compound & symmetry & system & theory & remark & result \\
\hline
ScFeO3 & R32 & - & MACE-MPA-0 (machine-learned potential) & - & polycrystalline shear modulus in the Voigt-Reuss-Hill approximation 68.26 GPa; Young's modulus (Voigt–Reuss–Hill average) 180.9 GPa \\
NbS2 & - & atomically thin sheet, in the unit cell of MoS2 & rev-vdW-DF2 & - & density of states within about 0.2 eV of the Fermi energy 0.816 states/eV per atom \\
Cr2WMoN4 & Pmm2 & +0.75% biaxial strain in the (001) plane & PBE & - & density of states within about 0.2 eV of the Fermi energy 0.550 states/eV per atom; electron spin polarization in an energy window around E_F 31.26 %; max. atomic spin moment m_s 1.493 μ_B \\
AlZr4N3 & P63/mmc & pressure: 2.5 GPa & PBEsol & - & calculated E_g 0.00 eV \\
Sn2CO6 & C222 & - & PBE & - & electron band mass 0.48 m_e \\
Nb4Se3 & R-3m & - & SCAN & - & calculated E_g 0.00 eV \\
Al3Ir & Pmm2 & - & PBEsol & - & unit-cell parameter a 2.893 Å; b lattice parameter 4.334 Å; c 4.580 Å; ρ_calc 7.899 g/cm^3; mean distance to the closest neighbouring atom 2.653 Å; smallest separation between any iridium atom and another atom 2.634 Å \\
Al2Sc2C2Ge & R3m & - & SevenNet-0 (machine-learned potential) & without LO-TO splitting & highest Γ-point phonon frequency 662 cm⁻¹ \\